Computed values

Calculations on La2Pt4Ga3Si in P-4m2 with r²SCAN yield a hyperbolic bandwidth of 0.00 eV and an average interband ε₂ between 800 and 2500 nm of 42.

With r²SCAN, we obtain for Sr2Zn4In3Ga in P-4m2 a hyperbolic bandwidth of 0.00 eV and an average interband ε₂ between 800 and 2500 nm of 24.

Calculations on SrY4Pd5 in P4/mmm with r²SCAN yield a hyperbolic bandwidth of 0.00 eV and an average interband ε₂ between 800 and 2500 nm of 16.

With r²SCAN, we obtain for NiTi6N4 in Cmcm a hyperbolic bandwidth of 0.00 eV and an average interband ε₂ between 800 and 2500 nm of 41.

Calculations on Mg2PtZn6 in C2/m with r²SCAN yield a hyperbolic bandwidth of 0.00 eV and an average interband ε₂ between 800 and 2500 nm of 54.

With r²SCAN, we obtain for YCoP in I41md a hyperbolic bandwidth of 0.00 eV and an average interband ε₂ between 800 and 2500 nm of 32.

Calculations on MgAuZn2 in I-4m2 with r²SCAN yield a hyperbolic bandwidth of 0.00 eV and an average interband ε₂ between 800 and 2500 nm of 65.

Calculations on La8Ag2Au in C2/m with r²SCAN yield a hyperbolic bandwidth of 0.00 eV and an average interband ε₂ between 800 and 2500 nm of 53.

With r²SCAN, we obtain for Ag2Zn3 in I4/mmm a hyperbolic bandwidth of 0.00 eV and an average interband ε₂ between 800 and 2500 nm of 18.

With r²SCAN, we obtain for BiSc4N2S in P-6m2 a hyperbolic bandwidth of 0.35 eV and an average interband ε₂ between 800 and 2500 nm of 31.

With r²SCAN, we obtain for Sc6MnAl2 in P-62m a hyperbolic bandwidth of 0.00 eV and an average interband ε₂ between 800 and 2500 nm of 33.

Calculations on BaIn3Ga in I4mm with r²SCAN yield a hyperbolic bandwidth of 0.12 eV and an average interband ε₂ between 800 and 2500 nm of 29.